Computed values

Formula, Symmetry, System, Method, Remark, Result
O vacancy diffusing along the (210) twin boundary of m-HfO2, -, charge state +2, HSE, the same calculation in r2SCAN missed its lab check; no finite-size charge correction; the two grains differ in potential, "energy barrier to migration along [001] 1.02 eV; migration energy in the plane, orthogonal to [001] 1.83 eV; lowest-direction migration energy relative to bulk 0.18 eV"
AuAl2, Fm-3m, bismuth incorporated on the gold sublattice (Bi_{Au}), optB86b-vdW on r2SCAN geometries, not checked against measurements, solution energy of Bi relative to bulk Bi and bulk Au 2.81 eV
amorphous gallium zinc oxide with an atomic Ga:Zn ratio of 2:1, -, "Ga atom (with a share of the trapped electrons; neighbours O at 1.88, 1.90 and 1.93 Å; nearest metal Ga at 2.59 Å; 1.49 Å from the defect) at an O vacancy with one H 2.8 Å away (charge -1; as H on metal; the missing O was bonded to 2 Ga and 1 Zn; the metals nearest to the vacant site are Ga at 1.5 Å, Ga at 1.5 Å, Zn at 2.6 Å, Ga at 3.5 Å and Zn at 3.5 Å)", LAK on r2SCAN geometries, such values missed their lab check; a learned potential made the glass; metals trap two of the electrons, nuclear quadrupole coupling constant C_Q of ⁷¹Ga -20.0 MHz; ηQ 0.51
amorphous form of Ga2O3, -, "Ga atom (with a share of the trapped electrons; neighbours O at 1.92, 1.97 and 2.11 Å; nearest metal Ga at 2.85 Å; 3.16 Å from the defect) at interstitial H (charge -1; as a hydroxyl; nearest metals Ga at 2.5 Å, Ga at 2.5 Å, Ga at 2.7 Å, Ga at 3.2 Å and Ga at 3.2 Å)", HSE06 ΔSCF on r2SCAN geometries, "not checked against measurements; a learned potential made the glass; metals trap two of the electrons; without the cell's charged background, about 0.2 eV higher per unit of positive charge", XPS chemical shift ΔEb of the Ga 2p level relative to its mean in the defect-free film -1.15 eV
reaction Hf(CH3O)(MeCp)2(NH2)* → Hf(CH3O)(MeCp)2* + NH2* on Hf/N-terminated HfN(100), -, -, r2SCAN+rVV10//rev-vdW-DF2, the same calculation in rev-vdW-DF2 missed its lab check, activation energy (Ea) relative to the adsorbed reactant state 0.69 eV
hydroxylated (101) face of α-cristobalite SiO2 with 4.9 OH nm⁻² present as single silanols, -, "band of the bend of OH bonded to Si (mixed with the Si-O stretch of OH bonded to Si; 2 modes per cell) at the reacting site before the step O-SiMe3* + InMe3 → O-InMe2* + SiMe4 (earlier: SiMe3(NMe2) binds at O-H and loses NMe2 as HNMe2), 1.6 nm² supercell", r2SCAN+rVV10, such values missed their lab check in r2SCAN+rVV10, "harmonic frequency ω of the band's lowest-frequency mode 889 1/cm; harmonic vibrational frequency of the band's highest mode 902 1/cm; harmonic wavenumber ν̃ probed by a surface-normal electric field 902 1/cm; infrared absorption wavenumber (harmonic approx., in-plane field) 897 1/cm"
single Zr atom on free-standing ML 1T-PtS2 with a top-bottom S vacancy pair at the shortest possible separation, -, -, RPBE on r2SCAN+rVV10 geometries, the same calculation in r2SCAN+rVV10 missed its lab check; the empty opening is metastable; a lower state that displaces an atom of the sheet isn't counted, "binding strength at the deepest site, measured from the isolated atom (positive if bound) 6.34 eV; energy relative to an adatom on the pristine sheet at its deepest site -1.52 eV"
amorphous Ga-Zn oxide (Ga:Zn = 1:5), -, "Zn atom (bonded to 4 O; 3.12 Å from the defect) at an O vacancy holding one H (charge +1; as H on metal; the missing O was bonded to 1 Ga and 2 Zn; nearest metals Zn at 1.7 Å, Zn at 1.9 Å, Ga at 2.4 Å, Zn at 2.8 Å and Zn at 2.8 Å)", HSE06 on r2SCAN geometries, such values missed their lab check; a learned potential made the glass, ⁶⁷Zn quadrupolar coupling constant C_Q 28.6 MHz
solid Pb(C14H24P)2 (C14H24P has SMILES Cc1c(C(C)(C)C)[p-]c(C(C)(C)C)c1C), -, "molecular solid, P21/c, 4 f.u. per primitive cell", r2SCAN-D4//rev-vdW-DF2, the same calculation in rev-vdW-DF2 missed its lab check on differences between like compounds, electronic sublimation energy (no vibrational corrections) 135.1 kJ mol⁻¹; approximate solid-to-gas enthalpy change at 298 K (static energy change − 2RT) 130.2 kJ mol⁻¹; D4 London dispersion contribution to the sublimation energy (no vibrations) 103.8 kJ mol⁻¹
"Al(CH3)2(ads) on (Al,Ir)-terminated IrAl(110) (Ir precoverage = 15.6 atoms/nm²)", -, 1.02 nm² surface supercell, rev-vdW-DF2, an adsorbed state may be short-lived, net charge of the adsorbed species by Bader analysis 1.16 e; adsorption-induced work function change -0.61 eV; wavenumber of the stiffest harmonic adsorbate mode 3020 1/cm
gas-phase dissociative electron attachment e⁻ + TiCp(OMe) → Ti(OMe) + Cp⁻, -, -, CCSD(T)//ωB97X-D3(BJ), not checked against measurements; a ground state's spin is unsure, thermochemical threshold Eth(0 K) 3.09 eV
V_O + N near the interface of o-HfO2(100) on amorphous SiO2, -, offset 0.3 Å from interface no. 1 toward the interior of the orthorhombic HfO2, r²SCAN, one site in one model; a metastable level in HSE06; includes a wider rearrangement of the stack; the same calculation in HSE06 missed its lab check, (+2/+1) charge transition level above the VBM of orthorhombic HfO2 1.44 eV; (+1/0) charge transition level above the VBM of orthorhombic HfO2 1.01 eV
"hydroxylated α-Al2O3(1-102), with 4.1 terminal OH and 4.1 bridging OH per nm²", -, "surface O atom (bonded to H and Al, and to Hf of the adsorbate; accepting an H bond from O; level with the adsorbate-free surface's top heavy atom) beside intact adsorbed HfCl4, coverage 0.82 per nm²", r2SCAN on r2SCAN+rVV10 geometries, a bond of the surface opens, "Bader effective charge of oxygen in the ground state -1.45 e; final-state partial charge on O from Bader analysis, including the charge of the core hole -0.90 e"
bare Al(111), -, "ordered monolayer of the thiol C11H22S (R-SH → RS* + ½ H2, R = undec-10-enyl), 3.63 molecules per nm², 1 per cell", optB88-vdW on rev-vdW-DF2 geometries, this kind of calculation missed its lab check; such changes were mostly too negative; noisy by about 0.05 eV; a thicker slab binds a little more weakly, ΔΦ -0.53 eV
GeCl4 + HBr → GeBrCl3 + HCl (gas-phase protonolysis), -, -, transition-state theory with Eckart tunneling on CCSD(T)//ωB97X-D3(BJ), "the same calculation in ωB97M-V missed its lab check on rates; its basis overbinds saddles with such heavy atoms, so the barrier is probably too low", decadic logarithm of the reaction rate constant in cm³ per molecule per second at 100 °C in the high-pressure limit -33.4; decadic logarithm of the reaction rate constant in cm³ per molecule per second at 200 °C in the high-pressure limit -29.1; decadic logarithm of the reaction rate constant in cm³ per molecule per second at 300 °C in the high-pressure limit -26.2; decadic logarithm of the reaction rate constant in cm³ per molecule per second at 400 °C in the high-pressure limit -24.1
the reaction Mo(N(CH3)2)4* → Mo(CH3NCH2)(N(CH3)2)3* + H* on Mo(110) precovered with 9.1 NH per nm², -, 1.75 nm² cell, harmonic transition-state theory on optB88-vdW//rev-vdW-DF2, "the same calculation in rev-vdW-DF2 missed its lab check on clean surfaces' barriers; the layer has a lower arrangement that the search missed; the layer rearranges into a higher form than its reference, and a lower one may exist; may be too fast, as any rise to the separated fragments isn't counted", "log10(sr) at 300 °C, with sr the reactive sticking coefficient without blocking by the layer -4.0"
initially bare Si0.5Ge0.5(100)-p(2×2) with buckled dimers after adsorption of 6.5 F per nm², -, "removal of one surface atom as SiF4(g), surface unit cell of 1.23 nm²", r2SCAN+rVV10, "not checked against measurements; a rebuilt layer, which a real surface needn't reach; an upper bound; one random arrangement of the alloy", "lowest removal energy found among the sites, with any ligands supplied by the surface 1.70 eV"
"AlAs:Mg (F-43m, [Mg] = 1.4×10²¹ cm⁻³, 6.25% of the Al sublattice)", -, "periodic charge-neutral doping, pristine r2SCAN lattice constants, SOC not included", TASK on r2SCAN geometries, the same calculation in HSE06 missed its lab check, "computed carrier-induced bandgap shift at matched hole density (undoped host, uniform neutralising background) 0.056 eV; optical effective mass of the undoped host with the same number of holes in a jellium background 0.579 m_e; unscreened plasma frequency ħω_p (undoped host, same hole density, compensating jellium) 1.80 eV"
interstitial hydrogen in amorphous indium gallium zinc oxide (In:Ga:Zn = 10:1:1), -, "EF at CBM, ½H2 as reference state, 177-atom structure no. 4", DD-PBE0, "a learned potential made the glass; the activation energy is too high, to judge by measurements", "sum of the lowest formation energy and the long-range migration barrier, charge +1 0.14 eV"
amorphous indium gallium oxide with an atomic In:Ga ratio of 1:1, -, "In atom (bonded to 6 O; 2.97 Å from the defect) at interstitial H (charge -1; as H on metal; nearest metals Ga at 1.8 Å, In at 1.9 Å, In at 3.0 Å, In at 3.6 Å and In at 3.7 Å)", r²SCAN, "not checked against measurements; a learned potential made the glass; usually not the lowest form at this charge; includes a lasting rearrangement of the glass; without the cell's charged background, about 0.2 eV higher per unit of positive charge; with the core hole its sign may differ", "In 1s binding energy shift in the initial-state approximation, relative to the In mean in the pristine film -0.76 eV; initial-state contribution to the In 1s binding energy shift, referenced to the same atom with no defect present -0.16 eV"
cubic Y2O3, Ia-3, "tin incorporated on the yttrium sublattice (Sn_{Y}), Y site, CN = 6 (O), d_avg = 2.28 Å, M = 1 μB (q = 0), 0 μB (q = -1)", r²SCAN, one charge is never the lowest (negative U); such energies were too low in their lab check, classical (Franck-Condon) emission energy for radiative electron capture at charge 0 0.52 eV; vertical electron photoionization energy of the defect in charge state -1 3.12 eV
interstitial hydrogen in amorphous indium gallium zinc oxide (In:Ga:Zn = 2:1:3), -, mean across sites, DD-PBE0 + transition-state theory with r2SCAN prefactors, a learned potential made the glass; not checked against measurements; in r2SCAN it would probably ionise first at some sites, "log10 of the hop rate (s⁻¹) for the lowest-barrier H jump between metal atoms, charge state -1, 100 °C 3.3"
Si28B6P4O75 model of BPSG with three B and two P for every 14 Si, -, "reaction P=O + H2 → P(H)-OH of one molecule with one P=O bond, attack on P at one representative 1.45 Å double bond whose O is attached to 1 P, with P–O distances of 1.45, 1.56, 1.56 and 1.58 Å around the attacked atom", PBE0-D3(BJ) on r2SCAN+rVV10 geometries, the glass is a bond-switching model, "computed zone-centre energy gap of the cell prior to the molecule's arrival 7.73 eV; computed supercell band gap at Γ with the unreacted molecule nearby 7.82 eV; computed Eg (Γ point, TS) 6.00 eV; computed product-state energy gap of the cell at the Gamma point 7.81 eV"
elementary step HCOOH* → HCOO* + H* on F-covered Rh(111) with 9.9 preadsorbed F atoms per nm², -, 1.01 nm² surface supercell, rev-vdW-DF2, "this method missed its lab check on clean surfaces' barriers; the barrier may be too high, as the path starts above the reactants' lowest state; any barrier to entering the layer is left out", ETS relative to the gas-phase reactant 0.10 eV